Within ωB97M-V//r2SCAN+rVV10, the reaction O-H* + GaMe3 → O-GaMe2* + CH4 (GaMe3 = trimethylgallium) at a full inhibitor layer of aniline (bound by aniline + OH* → C6H6N* + H2O; 4.5 per nm²), less one molecule per cell, on amorphous Al2O3 with 7.2 OH/nm² (slab cell with a surface area of 1.11 nm²) (remark: not checked against measurements; a higher saddle may lie on the way; one patch of a glass that a learned potential made; the slab has a lower form) is found to have a ΔE_TS (vs. separated reactants) of 0.32 eV, a transition-state energy relative to the adsorbed state of 1.34 eV and a ΔE_TS, inhibited minus uninhibited surface, each at its best site of 1.04 eV. Within ωB97M-V//r2SCAN+rVV10, the reaction N-H* + Hf(MeCp)2Me(OMe) → N-Hf(MeCp)2(OMe)* + CH4 (Hf(MeCp)2Me(OMe) = methoxo(methyl)bis(methylcyclopentadienyl)hafnium) at a full inhibitor layer of acetylacetone (enol) (bound by Hacac + NH2* → C5H7O2* + NH3; 3.4 per nm²), less one molecule per cell, on NH2/NH-terminated amorphous Si3N4 (4.3 NH2/nm², 4.3 NH/nm²) (slab cell with a surface area of 1.16 nm²) (remark: not checked against measurements; an unconfirmed saddle; its edge-sharing tetrahedra may be unusually reactive; one patch of a glass that a learned potential made; the slab has a lower form) is found to have a ΔE_TS (vs. separated reactants) of 1.40 eV, a transition-state energy relative to the adsorbed state of 2.49 eV and a ΔE_TS, inhibited minus uninhibited surface, each at its best site of 1.43 eV. The reaction O-[C6H15Si]* + Ru(EtCp)2 → O-Ru(EtCp)* + [C6H15Si]EtCp (Ru(EtCp)2 = bis(ethylcyclopentadienyl)ruthenium) at a full inhibitor layer of butyl(dimethylamino)dimethylsilane (bound by SiMe2(nBu)(NMe2) + H* → SiC6H15* + C2H7N; 2.1 per nm²) on amorphous SiO2 with 4.1 OH per nm² (1.45 nm² cell) was studied in ωB97M-V//r2SCAN+rVV10 (remark: not checked against measurements; from a constrained structure, not a true saddle; one patch of a glass that a learned potential made; the slab has a lower form), where its ΔE_TS (vs. separated reactants) equals 3.58 eV and its transition-state energy relative to the adsorbed state equals 4.44 eV. Within optB88-vdW//r2SCAN+rVV10, the reaction GaMe3 → GaMe2* + Me* (GaMe3 = trimethylgallium) at a full inhibitor layer of aniline (bound by aniline → C6H6N* + ½ H2; 2.6 per nm²) on clean molybdenum (110) surface (slab cell with a surface area of 1.54 nm²) (remark: not checked against measurements; an unconfirmed saddle; its electronic state is in doubt; the inhibitors move aside, over an unknown barrier) is found to have a ΔE_TS (vs. separated reactants) of 1.26 eV and a transition-state energy relative to the adsorbed state of 2.02 eV. Within r2SCAN+rVV10, the reaction [C4H4N]* + HfCp(NMe2)3 → NMe2* + [C4H4N]Hf(C5H5)(NMe2)2* (HfCp(NMe2)3 = (cyclopentadienyl)tris(dimethylamido)hafnium) at a full inhibitor layer of pyrrole (bound by pyrrole → C4H4N* + ½ H2; 4.0 per nm²) on clean copper (111) surface (slab cell with a surface area of 1.48 nm²) (remark: not checked against measurements; from a constrained structure, not a true saddle) is found to have a ΔE_TS (vs. separated reactants) of 0.98 eV and a transition-state energy relative to the adsorbed state of 1.90 eV. The reaction MoOF4 → MoOF3* + F* at a full inhibitor layer of aniline (bound by aniline → C6H6N* + ½ H2; 4.5 per nm²), less one molecule per cell, on bare TiN(100) (1.78 nm² cell) was studied in optB88-vdW//r2SCAN+rVV10 (remark: not checked against measurements; from a constrained structure, not a true saddle), where its ΔE_TS (vs. separated reactants) equals -3.23 eV, its transition-state energy relative to the adsorbed state equals -0.05 eV and its ΔE_TS, inhibited minus uninhibited surface, each at its best site equals 0.32 eV. The reaction HfCp(NMe2)3 → C11H22HfN3* + H* (by C-H scission; HfCp(NMe2)3 = (cyclopentadienyl)tris(dimethylamido)hafnium) at a full inhibitor layer of benzenethiol (bound by PhSH → C6H5* + S* + ½ H2; 1.9 per nm²) on bare Ru(0001) (1.57 nm² cell) was studied in r2SCAN+rVV10 (remark: not checked against measurements; the inhibitors move aside, over an unknown barrier), where its ΔE_TS (vs. separated reactants) equals 1.20 eV, its transition-state energy relative to the adsorbed state equals 2.15 eV and its ΔE_TS, inhibited minus uninhibited surface, each at its best site equals 4.25 eV. The reaction F* + aniline → NHPh* + HF on amorphous HfO2 with 6.7 F per nm² (1.19 nm² cell) was studied in rev-vdW-DF2//r2SCAN+rVV10 (remark: r2SCAN+rVV10 missed its lab check on barriers; one patch of a glass that a learned potential made; the slab has a lower form), where its ΔE_TS (vs. separated reactants) equals 0.83 eV. Within optB88-vdW//r2SCAN+rVV10, the reaction Mo(MeCp)(CO)2(NO) → Mo(MeCp)(CO)(NO)* + CO* (Mo(MeCp)(CO)2(NO) = dicarbonyl(methylcyclopentadienyl)(nitrosyl)molybdenum) at a full inhibitor layer of acetylacetone (enol) (bound by Hacac → C5H7O2* + ½ H2; 2.7 per nm²) on clean tungsten (110) surface (slab cell with a surface area of 1.48 nm²) (remark: not checked against measurements; the top may be a constrained point on the way into the layer) is found to have a ΔE_TS (vs. separated reactants) of 1.71 eV and a ΔE_TS, inhibited minus uninhibited surface, each at its best site of 7.29 eV.